Computed values

Al on Hf's site in a stack of monoclinic HfO2(001) between TaC(001) electrodes, 2.2 Å from the electrode's outer plane at interface 1, at a site bonded to 1 C + 5 O, 7.5×10¹³ per cm²; DFT-PBEsol (remark: one site in one model; not checked against measurements); ΔHf at the electrode Fermi level vs. fcc Al and hcp Hf 1.52 eV
a-In–Ga–Zn–O with cation ratio In:Ga:Zn = 2:1:3, O atom (bonded to 1 In, 1 Ga and 2 Zn; 3.38 Å from the defect) at an O vacancy (charge 0; the missing O was bonded to 2 In and 1 Zn; nearest metals Zn at 1.7 Å, In at 1.9 Å, In at 2.1 Å, In at 3.3 Å and Zn at 3.5 Å); LAK on r2SCAN geometries (remark: such values missed their lab check; a learned potential made the glass; it may ionize in a larger cell); electric quadrupole coupling constant C_Q of the O-17 nucleus -1.51 MHz
gas-phase reaction Sr(NEtMe)2 → SrH(NEtMe) + MeN=CHMe; PBE0-D3(BJ) (remark: not checked against measurements; the saddle lies below the separated products); single-step enthalpy barrier at 298 K 91.2 kJ mol⁻¹; one-step activation entropy at 298 K and 1 bar 11 J/(mol K)
CH3N(CH)CH2 on Ni-terminated δ-Ni2Si(100), axes b < a < c; r2SCAN+rVV10//rev-vdW-DF2 (remark: the same calculation in rev-vdW-DF2 missed its lab check); ΔEf (vs. CH4(g), NH3(g), H2(g)) 3.33 eV
AlH2Cl adsorbed on the Al/Ir termination of IrAl(110); r2SCAN+rVV10//rev-vdW-DF2 (remark: the same calculation in rev-vdW-DF2 missed its lab check; a bond is so stretched that an adsorbate may be little more than its pieces); adsorbate binding energy (negative = attractive) -4.21 eV; E_form (ref. Al(s), HCl(g), H2(g)) -4.31 eV
gaseous ZnFI, name: fluoroiodozinc; binary-encounter-Bethe (BEB) theory on Hartree-Fock orbitals with an ωB97M-V threshold (remark: not checked against measurements); total electron impact ionisation cross-section at 12 eV 0.677 Å²; total electron impact ionisation cross-section at 15 eV 1.98 Å²; total electron impact ionisation cross-section at 20 eV 3.92 Å²; total electron impact ionisation cross-section at 30 eV 6.28 Å²; total electron impact ionisation cross-section at 50 eV 8.01 Å²; total electron impact ionisation cross-section at 70 eV 8.31 Å²
6-atom Ir cluster on the TiN(111) surface terminated with a monolayer of O substituting for the next N layer, prior to any reaction with the substrate; DFT-PBEsol (remark: the same calculation in r2SCAN+rVV10 missed its lab check; an idealized termination); energy of the heaped or upright form less the flat-lying form -1.73 eV
a-Si3N4 with 4.3 NH2/nm² and 4.3 NH/nm², etch step (*N)3Si(NH2) + HCl(g) → (*N)3SiCl + NH3(g) (HCl replacing NH2), four-coordinate Si site, Si-N = 1.73/1.73/1.79/1.79 Å in the initial state, 1.73 Å bond dissociates, 1.16 nm² periodic cell; HSE06-D3(BJ)//r2SCAN+rVV10 (remark: one patch of a glass that a learned potential made; one site of one small amorphous model; the surface is metastable, as it has a lower form); calculated HOMO–LUMO gap of the thin slab before the step, including surface states 4.34 eV; highest occupied level of the slab relative to the vacuum level before reaction -5.17 eV; energy of the lowest unoccupied state of the initial slab, referenced to vacuum -0.83 eV
Sr-doped tetragonal (P42/nmc) Hf0.75Zr0.25O2 with Sr on 6.25% of cation sites and compensating vacancies on 3.12% of O sites, stress-free, Hf23Zr7Sr2O62 SQS supercell, one configuration; DFT (LDA) (remark: not checked against measurements; the tetragonal cell is distorted, and is tetragonal only on average); average high-frequency dielectric constant ε∞ 5.13
dissociative ionization of gas-phase GaCl(OH) by electron impact to give Ga(OH)⁺ + Cl + 2e⁻; r2SCAN-D4//ωB97X-D3(BJ) (remark: not checked against measurements); Eth (thermochemical, 0 K) 11.86 eV
a-Si4O5N2, reaction Si-O + H2O → Si-OH + H-O of one molecule with one Si-O bond, scissile bond 1.67 Å, one site picked for low product energy, Si reaction center bound to 3 O and 1 N, departing O bound to 2 Si at 91° from the scissile bond; transition-state theory on r2SCAN+rVV10 (remark: not checked against measurements; a learned potential made the glass; may be several orders of magnitude too high; the highest of 3 saddles; rough, as the saddle's unstable mode wasn't resolved; no tunnelling or back reaction); log10 rate coefficient (s⁻¹, molecule already at the bond, 25 °C) -7.2; log10 of the rate in s⁻¹, normalized per bond, at the equilibrium gas loading for 1 bar and 25 °C -7.2
wurtzite CoO(0001) with 5.7 bridging OH per nm² (a model of cobalt's native oxide), inhibitor layer of pyridine (bound by pyridine → pyridine*), 1.40 nm² cell, 0.7 molecules per nm²; r2SCAN+rVV10 (remark: this layer may not form); slab HOMO energy vs. vacuum -3.71 eV; slab CBM vs. vacuum -2.77 eV
CH2CO adsorbed on the Co(0001) surface; optB88-vdW//rev-vdW-DF2 (remark: the same calculation in rev-vdW-DF2 missed its lab check on binding energies); harmonic-oscillator adsorption free energy at 10 Pa, 200 °C -0.05 eV; harmonic-oscillator adsorption free energy at 10 Pa, 300 °C 0.22 eV; harmonic-oscillator adsorption free energy at 10 Pa, 400 °C 0.48 eV
Sn solute at the Σ7(321)[-111] STGB of fcc Au, 0.95 nm² per solute atom; RPBE (remark: only its sign in r2SCAN was checked against measurements); Rice-Wang ΔW_sep per solute, most favorable free-surface site on either side of the fracture (< 0 embrittling) -0.41 eV
reaction of SiH3-OH with HF in water that breaks the Si-O bond, with 3 extra explicit water molecules and 1 M etchant, via an associative route; r2SCAN-D4/SMD//B3LYP-D4 (remark: this method missed its lab check; the change with temperature is unreliable); log10(k_Eyring/s⁻¹) per bond at 80 °C with 1 mol/L etchant 5.0
zinc blende Al0.75Sc0.25N with Lu on 4.17% of the cation sites, stress-free, one quasi-random Al34Sc12Lu2N48 cell; HSE06 on r2SCAN+rVV10 geometries (remark: not checked against measurements); VBM relative to wurtzite, aligned at the anions -0.06 eV; LUMO level relative to the wurtzite phase's LUMO, aligned at the anions -0.81 eV
AuAl (space group P21/m, #11), Va_Al center, the 2e Al site whose nearest neighbor is Au at 2.61 Å, cell with β = 92°; r2SCAN + defect scattering theory (remark: not checked against measurements); Δρ0,avg/c in the dilute limit 13.1 μΩ cm per at.%; a-axis residual resistivity per atomic percent in the dilute limit 20.9 μΩ cm per at.%; b-axis residual resistivity per atomic percent in the dilute limit 11.2 μΩ cm per at.%; dilute-limit defect resistivity per at.% for current along c 7.08 μΩ cm per at.%
a free-standing (101) film of 8 cation layers cut from polar orthorhombic (Pca21) ZrO2, polar axis c, with 2 H2O taken up on each face and 1 × (H⁺ taken off on the positive face and H⁺ added on the negative face) per 37 Å² cell; r2SCAN+rVV10 (remark: not checked against measurements); in-plane surface stress τ in the direction of the 5.06 Å cell vector (positive in tension) 0.39 N/m; surface stress f⊥ (perpendicular to the 5.06 Å cell edge, positive for tension) 1.66 N/m; surface shear stress magnitude along the 5.06 Å cell vector 0.33 N/m
CH2C(O)O* dissociation to CHC(O)O* + H* at the (211) surface of iridium; RPBE//rev-vdW-DF2 (remark: not checked against measurements); reaction energy with each species adsorbed separately -0.01 eV
vacancy-compensated Ge-doped Al0.67Sc0.33N in the layered hexagonal phase, kept flat, with 18.8% Ge and 6.25% vacancies per cation site, stress-free, Al20Sc16Ge9N48 SQS supercell, one configuration; HSE06 on r2SCAN+rVV10 geometries (remark: not checked against measurements); VBM relative to wurtzite, aligned at the anions 0.24 eV; LUMO level relative to the wurtzite phase's LUMO, aligned at the anions 0.00 eV
monoclinic HfO2, Ru_Hf center, M_tot = 2 μ_B at q = 0, M_tot = 1 μ_B at q = -1; DFT (r2SCAN) (remark: the host also self-traps holes; from an extrapolated curve; such barriers missed their lab check, and real ones can be far lower); ΔEb for hole capture, q = -1 (classical, from potential energy curves along the configuration coordinate) 0.72 eV
amorphous InGaZnO4 of low density (5.24 g/cm³), Ga atom (bonded to 4 O; 3.74 Å from the defect) at an O vacancy holding two H (charge 0; as two H on metals; the missing O was bonded to 2 Ga and 1 Zn; nearest metals Ga at 1.9 Å, Zn at 2.1 Å, Ga at 2.2 Å, In at 3.4 Å and Ga at 3.7 Å); HSE06 on r2SCAN geometries (remark: such values missed their lab check; a learned potential made the glass; the sign means little, as η is near 1); ⁷¹Ga quadrupolar coupling constant C_Q 16.0 MHz
an isolated pair of neutral Si and Ca atoms, lowest electronic state found, spin-unrestricted; scalar-relativistic r2SCAN (remark: spin-contaminated, so the true ground state's may differ); 2M_S at R = 2.2 Å 2; 2M_S at R = 2.4 Å 2
Ru (space group P63/mmc, #194), freestanding 1.17 nm (10-10) film, 10-atomic-layer slab, Ru-terminated on both sides with an unrelaxed first interlayer spacing of 0.78 Å; PBEsol on rescaled r2SCAN geometries (remark: functionals differ widely on its moments); maximum magnetic moment per atomic site 0.17 Bohr magnetons; min. on-site moment μ_min (negative if antiparallel to μ_max) 0.01 Bohr magnetons; summed site magnetic moments Σm_i per 10-atom cell 0.46 Bohr magnetons
gaseous Ni(CO)3(py), name: tricarbonyl(pyridine)nickel; PBE0-D3(BJ)//ωB97X-D3(BJ) (remark: not checked against measurements); adiabatic electron affinity 0.44 eV; vertical electron detachment energy of the anion 0.51 eV
Si(111), with one H on each top Si atom, band of the rock of CH3 bonded to C (mixed with the C-C stretch of CH3 bonded to C; rock of CH3 bonded to N; the lower in wavenumber of 2 such; 3 modes per cell) at the reacting site after the step Si-H* + Hf(NEtMe)4 → Si-Hf(NEtMe)3* + HNEtMe, 1.2 nm² cell; r2SCAN+rVV10 (remark: the product may have lower forms); intensity-weighted band center in the harmonic approximation 894 1/cm; ω_harm (D in place of H) 739 1/cm
bare Al(111), O atom (bonded to 3 Al of the surface; one of 3 alike) of reacted O3 (split into 3 × O (on Al)), coverage 0.91 per nm²; r2SCAN on r2SCAN+rVV10 geometries (remark: other products may be lower); O Bader charge (ground state) -1.75 e; Bader charge on O in the core-hole state, including the charge of the hole -1.05 e; Bader electrons gained by the adsorbate upon core-hole creation (overestimates the charge transfer) 0.34
Mo (space group Im-3m), free-standing 3 nm thick (100) film, 19 atomic layers, 300 K, current along [011]; PBEsol on rescaled r2SCAN geometries (remark: not checked against measurements); ballistic conductance divided by width (Gb/W) 30.5 G₀/nm; ballistic conductance per unit cross-sectional area 0.795 ×10¹⁵ S/m²; ballistic conductance per area normalized to the bulk value 0.644; (σ/τ)/(σ/τ)_bulk at equal constant τ 0.404
wurtzite-type AlN with lithium substituted on 8.33% and titanium on 16.7% of the cation sites, stress-free, Al36Ti8Li4N48 SQS supercell, one configuration; DFT-PBEsol; ε⊥(0) relative to c at fixed strain 10.08; clamped static relative permittivity along the c axis 12.57
a-In-Zn-O (cation ratio In:Zn = 1:3), Zn atom (bonded to 3 O and 1 H; to 4 O without the defect; 1.72 Å from the defect) at an O vacancy holding one H (charge +1; as H on metal; the missing O was bonded to 1 In and 3 Zn; nearest metals Zn at 2.0 Å, Zn at 2.0 Å, In at 2.4 Å, Zn at 2.4 Å and Zn at 3.2 Å); DFT (r2SCAN) (remark: such values missed their lab check; a learned potential made the glass); ⁶⁷Zn C_Q 16.2 MHz; η (EFG) 0.26
H⁻ production by DEA to gas-phase SbHCl2 with SbCl2 as the neutral fragment; PBE0-D3(BJ)//ωB97X-D3(BJ) (remark: not checked against measurements); Eth (thermochemical, 0 K) 1.91 eV
freestanding (11-20)-oriented film of wurtzite AlN (P63mc, 8 cation layers thick), clean surface; r2SCAN+rVV10 (remark: not checked against measurements); mean bond length of surface nitrogen with 3 cation neighbours 1.81 Å; average Bader charge of 3-fold coordinated surface N -2.35 e